DFT results

According to r²SCAN, Bi4V2O11 [P21/c, No. 14] has an effective mass of holes at 20° to the a-axis of 3.9 m0, a mh* (20° from c*) of 7.1 m0 and a b-axis hole effective mass of 23 m0.
According to r²SCAN+rVV10, Pr3AlN [Pm-3m, No. 221] has a 400–700 nm absorption cross section per volume of a sphere in water in the small-particle limit of 17 μm²/μm³ and a 700–1350 nm absorption cross section per volume of a sphere in water in the small-particle limit of 4.0 μm²/μm³.
According to r²SCAN, CrBON [Pmc21, No. 26] has a volume of 8.3 A^3/atom.
At the r²SCAN level, Sc2MgTiO [P4/mmm, No. 123] shows a Mg quadrupolar coupling magnitude of 0.654 MHz, a frequency of the uppermost Mg NQR line of 0.196 MHz, an electric field gradient Vzz at Ti of -2.72 ×10²¹ V/m², a quadrupole asymmetry parameter for titanium of 0.00, a Ti quadrupolar coupling magnitude of 16.3 MHz and a frequency of the uppermost Ti NQR line of 3.48 MHz.
According to r²SCAN, LaHf2CuP4 [Cmcm, No. 63] has a 3p orbital population per P atom (occupied states) of 3.9 and a barycentre of the filled part of the P 3p band referenced to the Fermi energy of -3.20 eV.
At the r²SCAN level, SrMg2InSn [I4mm] shows a perceptual lightness L* of 79, a redness (a*) of 1, a CIE 1976 b* coordinate of 8 and a CIELAB chroma C* of 8.
According to r²SCAN, Co2NiPt6 [Fmmm] has a magnetic moment of 0.81 μ_B/atom.
At the r²SCAN+U level, Ca2Fe22O33 [P1] shows a depth of the opposite-spin VBM below the overall VBM of 0.34 eV and an opposite-spin conduction band edge above the CBM of 0.52 eV.